Calculated properties

Ca4LaSe5 [I4/mmm] was studied in DFT (PBEsol) (remark: without LO-TO splitting), where its highest-frequency Γ mode without LO–TO splitting equals 209 cm-1.
the Zr-Co compound Zr$_{4}$Co [Ibam] was studied in DFT (PBEsol) (remark: without LO-TO splitting), where its highest-frequency Γ mode without LO–TO splitting equals 204 cm-1.
the Sc-Ag-Al compound Sc$_{5}$Ag$_{4}$Al [P4/mmm] was studied in DFT (PBEsol) (remark: without LO-TO splitting), where its highest-frequency Γ mode without LO–TO splitting equals 272 cm-1.
Within DFT (PBEsol), the cobalt vanadium oxide CoVO$_{4}$ [C2/m] (remark: without LO-TO splitting) is found to have a highest-frequency Γ mode without LO–TO splitting of 951 cm-1.
ZnSiO$_{3}$ [Pnc2] was studied in DFT (PBEsol) (remark: without LO-TO splitting), where its highest-frequency Γ mode without LO–TO splitting equals 805 cm-1.
Within PET-OMat-S (machine-learned potential), the Co-Cu-Ga compound Co$_{4}$CuGa$_{5}$ [P4/mmm] (remark: without LO-TO splitting) is found to have a highest-frequency Γ mode without LO–TO splitting of 240 cm-1.
the Ca-Ag compound Ca$_{2}$Ag [P-62m] was studied in PET-OMat-S (machine-learned potential) (remark: without LO-TO splitting), where its highest-frequency Γ mode without LO–TO splitting equals 194 cm-1.
Within rVV10, Li2HfCl6 [R-3] (remark: without LO-TO splitting) is found to have a highest-frequency Γ mode without LO–TO splitting of 318 cm-1.
Within PET-MAD-S 1.6 (machine-learned potential), CuI$_{2}$Br [P2$_{1}$/m] (remark: without LO-TO splitting) is found to have a highest-frequency Γ mode without LO–TO splitting of 162 cm-1.
Within PET-OMat-S (machine-learned potential), the Ag-Cu-Ni-Sn compound AgCuNiSn [R-3m] (remark: without LO-TO splitting) is found to have a highest-frequency Γ mode without LO–TO splitting of 179 cm-1.
Within DFT (PBEsol), Co5GaAl4 [P4/mmm] (remark: without LO-TO splitting) is found to have a highest-frequency Γ mode without LO–TO splitting of 414 cm-1.
the Mn-Fe compound Mn$_{3}$Fe$_{4}$ [C2/m] was studied in MEAM (force field) (remark: without LO-TO splitting), where its highest-frequency Γ mode without LO–TO splitting equals 266 cm-1.
Within DFT (PBEsol), the strontium cobalt ruthenium germanide SrCoRuGe$_{2}$ [I-4m2] (remark: without LO-TO splitting) is found to have a highest-frequency Γ mode without LO–TO splitting of 305 cm-1.
Within DFT (PBEsol), the Nb-Fe compound Nb$_{7}$Fe$_{6}$ [R-3m] (remark: without LO-TO splitting) is found to have a highest-frequency Γ mode without LO–TO splitting of 321 cm-1.
Within DFT (PBEsol), the Ba-Zn-Sn compound Ba$_{2}$ZnSn [P2$_{1}$/m] (remark: without LO-TO splitting) is found to have a highest-frequency Γ mode without LO–TO splitting of 132 cm-1.
Rh2AgSn2 [P4/mbm] was studied in DFT (PBEsol) (remark: without LO-TO splitting), where its highest-frequency Γ mode without LO–TO splitting equals 252 cm-1.
Within PET-OMat-S (machine-learned potential), wolframite-type VFeO$_{4}$ (remark: not the ground state; without LO-TO splitting) is found to have a highest-frequency Γ mode without LO–TO splitting of 768 cm-1.
Zn$_{4}$MgSe$_{4}$Te [Cm] was studied in DFT (PBEsol) (remark: without LO-TO splitting), where its highest-frequency Γ mode without LO–TO splitting equals 289 cm-1.
Within PET-MAD-S 1.6 (machine-learned potential), Rb2TaF2Br4 [C2/m] (remark: without LO-TO splitting) is found to have a highest-frequency Γ mode without LO–TO splitting of 589 cm-1.
Within PET-OMat-S (machine-learned potential), Cu$_{2}$GeSSe$_{2}$ [Cmc2$_{1}$] (remark: without LO-TO splitting) is found to have a highest-frequency Γ mode without LO–TO splitting of 299 cm-1.
SrCaAu2Ga2 [P-3m1] was studied in DFT (PBEsol) (remark: without LO-TO splitting), where its highest-frequency Γ mode without LO–TO splitting equals 208 cm-1.
Y2ZnAl [P4/mmm] was studied in SevenNet-l3i5 (machine-learned potential) (remark: without LO-TO splitting), where its highest-frequency Γ mode without LO–TO splitting equals 237 cm-1.
Within MACE-MPA-0 (machine-learned potential), Rb2Li2PbO4 [C2/m] (remark: without LO-TO splitting) is found to have a highest-frequency Γ mode without LO–TO splitting of 535 cm-1.
Within PET-OMat-S (machine-learned potential), the Co-Ni-Cu compound CoNi$_{3}$Cu$_{2}$ [P3m1] (remark: without LO-TO splitting) is found to have a highest-frequency Γ mode without LO–TO splitting of 289 cm-1.